DFT results

## substitution equilibrium [Al(H<sub>2</sub>O)<sub>6</sub>]³⁺ + F⁻ ⇄ [AlF(H<sub>2</sub>O)<sub>5</sub>]²⁺ + H<sub>2</sub>O in aqueous medium
r²SCAN-D4/SMD//B3LYP-D4 with 12 explicit outer waters results
remark: the same calculation in ωB97M-V/SMD missed its lab check; the method's mean absolute error on like measurements is 1.9 log units
log10 of the complex formation constant at 25 °C: 5.9

## clean Si0.75Ge0.25(001)-2×1, band of the scissor of SiH2 bonded to Si (mixed with the scissor of SiH2 bonded to two Si; one mode per cell) at the reacting site after the step Si2H6(g) → Si2H5* + H* (at the two atoms of one dimer (bare Si and bare Si)), 2.4 nm² per periodic cell
PBEsol results
remark: the product may have lower forms
harmonic vibrational wavenumber ν̃: 843 1/cm